Within HSE06 on r2SCAN+rVV10 geometries, ZrO$_2$ (polar orthorhombic Pca2₁) doped with Al on 6.25% of the cation sublattice and charge-balanced by vacancies on 1.56% of O sites (+1% biaxially strained (111) film, disorder represented by a single Zr$_{30}$Al$_2$O$_{63}$ SQS, concerted polarization flip along the tetragonal pathway) (remark: not checked against measurements; the reversed state isn't stable) is found to have a barrier for reaching the tetragonal structure of 15.3 meV per formula unit. Within DD-RSH-CAM, the point defect $\mathrm{Li_{i}}$ in alpha-quartz silicon(IV) oxide (P3$_2$21, #154) (remark: a lower state may be missing; a further charge may be stable; this method missed its lab check) is found to have a highest stable charge state of 1 e and a minimum stable charge state of 0.00 e. Within r2SCAN+rVV10, a substrate-free ZrO$_2$ film 3 cation layers thick, cut parallel to the (110) plane of the monoclinic P21/c crystal (clean surface) (remark: not checked against measurements; the k-mesh can miss a band edge) is found to have a χ (from bulk CBM, face with higher E$_{vac}$) of 1.91 eV and an EA (bulk band edge, lower-vacuum-level surface) of 1.81 eV. Within r2SCAN, an O atom (bonded to 1 In and 2 Ga; 3.28 Å from the defect) at an O vacancy (charge +2; the missing O was bonded to 1 Ga and 3 Zn; nearest metals Zn at 2.1 Å, Zn at 2.1 Å, Ga at 2.1 Å, Zn at 2.3 Å and Ga at 3.1 Å) in non-crystalline InGaZnO$_4$ (remark: not checked against measurements; a learned potential made the glass; without the cell's charged background, about 0.2 eV higher per unit of positive charge; with the core hole its sign may differ) is found to have an initial-state O 1s core-level binding energy shift relative to the O average in the defect-free film of 0.06 eV and an initial-state oxygen 1s core-electron binding energy minus that of the same atom without the defect of 0.11 eV. Within r2SCAN+rVV10//rev-vdW-DF2, the reaction NiCp2* + H* → Ni(Cp)* + CpH* on Si-terminated NiSi2(111) (remark: this method puts whole depositions too far uphill) is found to have a ΔE$_{rxn}$ (species adsorbed separately) of -2.25 eV. Within LAK ΔSCF on r2SCAN geometries, a Zn atom (neighbours O at 1.88, 1.95 and 1.97 Å; H at 1.68 Å; nearest metal Zn at 2.88 Å; 1.68 Å from the defect) at an O vacancy holding one H (charge -1; as H on metal; the missing O was bonded to 3 In; nearest metals In at 1.8 Å, In at 2.0 Å, In at 2.5 Å, Zn at 2.6 Å and In at 3.6 Å) in a-In–Ga–Zn–O with cation ratio In:Ga:Zn = 3:1:1 (remark: not checked against measurements; a learned potential made the glass; metals trap two of the electrons, and in HSE06 such forms are almost never as stable as charge +1; without the cell's charged background, about 0.2 eV higher per unit of positive charge) is found to have a ΔBE(Zn 2p) relative to the Zn mean in the defect-free film of -0.39 eV. MoCl5 adsorbed on a full inhibitor layer of bis(dimethylamino)dimethylsilane (bound by SiMe2(NMe2)2 → SiC4H12N* + C2H6N*; 1.3 per nm²), less one molecule per cell, on bare W(110) (1.48 nm² cell) was studied in optB88-vdW//r2SCAN+rVV10 (remark: not checked against measurements), where its non-dissociative adsorption energy (negative if bound) equals -5.98 eV. Within rev-vdW-DF2, the reaction SiN(C(CH3)(NCH(CH3)2))(CH(CH3)2)* → iPr-amd* + Si* on Cu(111) (iPr-amd: N,N'-diisopropylacetamidinate) (remark: this method missed its lab check) is found to have a forward barrier E$_a$,fwd, referenced to the adsorbed reactant of 0.85 eV. an O vacancy holding two H in amorphous Ga-Zn oxide (Ga:Zn = 1:5) (E$_F$ at the conduction band edge, referenced to half the total energies of O$_2$ and H$_2$) was studied in HSE06 (remark: a learned potential made the glass; not checked against measurements), where its site-to-site variation (standard deviation) of ΔH$_f$ for the defect with charge +2 equals 0.34 eV and its site-to-site variation (standard deviation) of ΔH$_f$ for the defect with charge 0 equals 0.63 eV. pseudomorphic Pd/Fe(100) was studied in PBEsol (remark: the same calculation in r2SCAN+rVV10 missed its lab check on wetting), where its formation energy per atom of monolayer 1 relative to the unstrained bulk metal (negative = wetting) equals -0.66 eV, its ΔE per atom for adding monolayer 2 from unstrained bulk metal equals 0.05 eV, its ΔE per atom for adding monolayer 3 from unstrained bulk metal equals 0.03 eV, its change in surface energy on adding the first monolayer, relative to the bulk metal equals -1.35 J/m^2, its mean adatom binding energy in the first ML, gas-phase atom reference (positive = bound) equals 5.10 eV and its energy per atom to bury the first monolayer beneath the top substrate layer equals 0.78 eV. the gas-phase EI fragmentation pathway MoCl$_2$(CO)$_3$ + e⁻ → MoCl(CO)$_3$ + Cl⁺ + 2e⁻ was studied in B2GP-PLYP-D3(BJ)//ωB97X-D3(BJ) (remark: not checked against measurements; a ground state's spin is unsure), where its thermodynamic energy threshold E$_{thr}$ at 0 K equals 15.94 eV. Within r2SCAN-D4//ωB97X-D3(BJ), the product complex of the gas-phase protolysis Rh(CH2CHCH2)3 + HN(CH3)2 → Rh(CH2CHCH2)2(N(CH3)2) + CH3CHCH2 (in the singlet electronic state) (remark: not checked against measurements) is found to have a relative enthalpy at 298 K (vs. separated reactants) of 35.5 kJ mol⁻¹. Within r2SCAN, O vacancy in the vicinity of the a-InGaZnO$_4$/a-SiO$_2$ interface (model no. 2) (3.4 Å deep in the a-InGaZnO$_4$ layer measured from interface 2, bonded to 1 Ga, 1 In and 1 Zn) (remark: one site in one model; a metastable level in HSE06; the glass itself may hold the carrier; includes a wider rearrangement of the stack; a lower structure may be missing; the same calculation in HSE06 missed its lab check) is found to have a (+2/+1) charge transition level above the a-InGaZnO$_4$ VBM of 1.49 eV. Within HSE06 on r2SCAN+rVV10 geometries, a free-standing (100) film of 6 cation layers cut from monoclinic (P21/c) Hf0.5Zr0.5O2 (Hf and Zr in alternate planes, bare) (remark: not checked against measurements; the k-mesh can miss a band edge) is found to have a χ (bulk CBM, two-surface average) of 3.21 eV. the isolated neutral Si–Re diatomic system (lowest unrestricted SCF solution located) was studied in scalar-relativistic r2SCAN, where its net number of unpaired electrons at 0.6 Å equals 1, its net number of unpaired electrons at 0.7 Å equals 1, its net number of unpaired electrons at 0.8 Å equals 1, its net number of unpaired electrons at 0.9 Å equals 1, its net number of unpaired electrons at 1 Å equals 1 and its net number of unpaired electrons at 1.1 Å equals 1. Within transition-state theory on HSE06-D3(BJ)//r2SCAN+rVV10, the reaction [C2H5O]* + Hf(NMe2)4 → NMe2* + [C2H5O]Hf(NMe2)3 (Hf(NMe2)4 = tetrakis(dimethylamido)hafnium) at a full inhibitor layer of ethanol (bound by EtOH + OH* → C2H5O* + H2O; 5.9 per nm²), less one molecule per cell, on OH-terminated amorphous HfO$_2$ (6.7 OH nm⁻²) (supercell area 1.19 nm², p$_{gas}$ = 10 Pa) (remark: not checked against measurements; a higher saddle may lie on the way; an unconfirmed saddle; one patch of a glass that a learned potential made; with estimated vibrations) is found to have a log10 of the surface reaction rate constant relative to the adsorbed state, k in s⁻¹, T = 250 °C of -14.8. The etch step *Al + *OH + HF(g) + HF(g) → *Al-F + HF(g) + H2O(g) (HF turning OH into H2O, with a second HF as the proton's relay) on AlN(0001) with 0.75 ML OH and 0.25 ML H$_2$O on the top-layer Al sites (A$_{cell}$ = 1.00 nm²) was studied in HSE06-D3(BJ)//r2SCAN+rVV10 (remark: one edge is a state of the slab's back; other bonds change too; the polar slab has an unscreened field; the surface is metastable, as it has a lower form), where its calculated electronic band gap of the thin slab model at the end of the step, including surface states, with any evolved gas removed equals 4.00 eV, its highest occupied orbital energy ε$_{HOMO}$ of the slab relative to E$_{vac}$ (post-step, any volatile product removed) equals -7.67 eV and its lowest unoccupied energy level of the slab relative to vacuum after the reaction step and removal of any gaseous product equals -3.66 eV. Within PBEsol, Zn$_{0.67}$Mg$_{0.33}$O (wurtzite), Y content 12.5% of cation sites, compensating cation vacancies 6.25% of cation sites (fully relaxed, single Zn$_{23}$Mg$_{16}$Y$_6$O$_{48}$ SQS, single domain) (remark: not checked against measurements) is found to have a piezoelectric stress constant e33 of 1.58 C m⁻², a piezoelectric stress constant e31 of -0.58 C m⁻², a piezoelectric stress constant e15 of -0.48 C m⁻² and a substrate-clamped piezoelectric coefficient (e$_{31}$,f) of -1.50 C m⁻². Within DD-r2SCAN, the point defect $\mathrm{H_{i}}$ in wurtzite beryllium monoxide (energetically preferred configuration in each charge state) (remark: not checked against measurements) is found to have a relaxation volume for q = +1, E$_F$ at the VBM of 4.4 Å3, a relaxation volume ΔV$_{rel}$ of the +1 charge state, Fermi energy at the conduction band edge of 12.6 Å3, a change in formation energy per unit tensile biaxial strain in the (001) plane for charge state +1 with the Fermi level at the valence band maximum of -22 meV/% and a dE^f/dε under [100] uniaxial tension, charge state +1, E$_F$ = E$_V$ of -8 meV/%. the gas-phase oxidative addition MoCp2 + SiH2Cl2 → Mo(SiH2Cl)Cp2Cl was studied in PBE0-D3(BJ)//ωB97X-D3(BJ) (remark: the same calculation in ωB97M-V missed its lab check on activation energies), where its 298 K activation enthalpy for the triplet channel measured from the separated-reactant asymptote equals -14.2 kJ mol⁻¹. amorphous indium gallium oxide (1:2 In:Ga) with one O replaced by F (E$_F$ at CBM, vs. ½F$_2$ and ½O$_2$, original O-site coordination: 1 Ga (1.78 Å) + 2 In (2.05, 2.12 Å)) was studied in HISS (remark: a learned potential made the glass; not checked against measurements; one site in one model; includes a lasting rearrangement of the glass), where its ΔE$_f$ (charge -1) equals -0.25 eV. Within RPBE ΔSCF on r2SCAN+rVV10 geometries, a surface Ti atom (bonded to 8 Si, and to N of the adsorbate; 0.2 Å above the adsorbate-free surface's top heavy atom; one of 3 alike) beside reacted Ta(NMe2)5 (split into C8H24N4Ta (on Si and Ti) and C2H6N (on Ti)) on bare (001) surface of C54-TiSi$_2$ (at a coverage of 0.64/nm²) (remark: its lab check passed, but had no case like this; the thin slab distorts; the surface is metastable, as it has a lower form; other products may be lower) is found to have a ΔBE(Ti 2p3/2) vs. the substrate peak of 0.83 eV. the reaction H2* → 2 H* on Ru/Si-terminated CsCl-type RuSi(110) was studied in r2SCAN+rVV10//rev-vdW-DF2 (remark: the same calculation in rev-vdW-DF2 missed its lab check), where its forward barrier E$_a$,fwd, referenced to the adsorbed reactant equals 0.09 eV and its energy of the activated complex relative to the reactant in the gas phase equals -0.39 eV. Within PBEsol, Cl substituting for Co at the B20 CoSi(001)/Ti-terminated TiN(111) coincidence interface (A = 1.15 nm² per solute, coincidence lattice of 6:15 surface meshes, azimuthal rotation 0°, TiN strained by 1.5% and -2.4%) (remark: the same calculation in r2SCAN missed its lab check; an idealized interface, with no sites tried inside the TiN; the interface was relaxed in a higher electronic state; the conductor would break within itself first) is found to have a Rice-Wang ΔW$_{sep}$ per solute, solute retained on the cleaved CoSi surface (< 0 embrittling) of -3.45 eV. Within r2SCAN-D4//ωB97X-D3(BJ), gaseous Co(SiCl3) (name: (trichlorosilyl)cobalt) (remark: not checked against measurements) is found to have an ionization energy without geometry relaxation of 8.39 eV and a vertical electron affinity (VEA) of 1.56 eV. Within harmonic transition-state theory on r2SCAN+rVV10//rev-vdW-DF2, the reaction Ir(EtCp)(cod)* → Ir(EtCp)* + cod* on Al/Ir-terminated IrAl(110) (cod: 1,5-cyclooctadiene) (remark: the same calculation in rev-vdW-DF2 missed its lab check on barriers; the path may rise further; only an estimate, as no saddle converged) is found to have a base-10 logarithm of the forward reaction rate constant in s⁻¹ at 200 °C of 1.2, a base-10 logarithm of the forward reaction rate constant in s⁻¹ at 300 °C of 3.1, a base-10 logarithm of the forward reaction rate constant in s⁻¹ at 400 °C of 4.3, a 300 °C reverse rate constant per site at unit coverages, log10(k/s⁻¹) of -15.6 and a log10 of the reaction probability per gas-surface collision at 300 °C of -5.0. Within CCSD(T)//ωB97X-D3(BJ), dissociative electron ionisation of isolated Mo(C2H4)(CO)2 (products: Mo(CO)2, C2H4⁺, 2 e⁻) (remark: not checked against measurements; some of this molecule's thresholds have a large triples correction; a ground state's spin is unsure) is found to have a thermodynamic energy threshold E$_{thr}$ at 0 K of 12.45 eV. V_N near the interface of coherently strained Al$_{0.5}$Ga$_{0.5}$N on GaN(0001) (1.0 Å deep in Al$_{0.5}$Ga$_{0.5}$N, from interface 1 (Ga-polar (0001) GaN against Al$_{0.5}$Ga$_{0.5}$N), coordinated by 1 Al and 3 Ga) was studied in HSE06 (remark: one site in one model; a metastable level; this method missed its lab check), where its vertical trap level above E$_V$ of GaN, charge state +3 → +2 equals 1.49 eV, its relaxation energy after the vertical transition from charge +3 to +2 equals 0.99 eV and its mass-weighted structural difference between the equilibrium geometries in charge states +3 and +2 equals 3.8 amu^½ Å. substitutional N at the O site in a-InGaZnO with In:Ga:Zn = 3:2:1 (relative to half a molecule each of N$_2$ and O$_2$, electron chemical potential at the CBM, O site with original nearest neighbours Ga at 1.85, 1.88 Å and In at 2.20 Å) was studied in HISS (remark: a learned potential made the glass; not checked against measurements, and a related check on crystals missed; a single hole may be bound too weakly; one site in one model), where its ΔE$_f$ (charge 0) equals 4.61 eV. Rh(CH$_2$CHCH$_2$)$_3$ on NH-precovered Rh(111) (5.7 NH/nm²) (slab cell with a surface area of 1.57 nm²) was studied in rev-vdW-DF2, where its net Bader charge of the adsorbate equals 0.00 e, its work function change upon adsorption, ΔΦ equals -0.07 eV and its highest harmonic vibrational frequency of the adsorbate equals 3118 1/cm. Within ωB97X-D3(BJ), gaseous RuH2F2⁻ (doublet, anion of: difluorodihydridoruthenium) is found to have a zero-point energy E$_{ZP}$ of 0.451 eV, a lowest vibrational frequency in the harmonic approximation of 138 1/cm and a highest normal-mode frequency (harmonic) of 2168 1/cm. Within harmonic transition-state theory on r2SCAN+rVV10//rev-vdW-DF2, the reaction Me-amd* + CH3CH2OH* → HMe-amd* + CH3CH2O* on Ni(111) (HMe-amd: N,N'-dimethylacetamidine, Me-amd: N,N'-dimethylacetamidinate) (remark: the same calculation in rev-vdW-DF2 missed its lab check on barriers) is found to have a log10 k$_{fwd}$ (s⁻¹ per site, unit coverages) at 200 °C of 9.0, a log10 k$_{fwd}$ (s⁻¹ per site, unit coverages) at 300 °C of 9.3, a log10 k$_{fwd}$ (s⁻¹ per site, unit coverages) at 400 °C of 9.5 and a 300 °C reverse rate constant per site at unit coverages, log10(k/s⁻¹) of 8.1.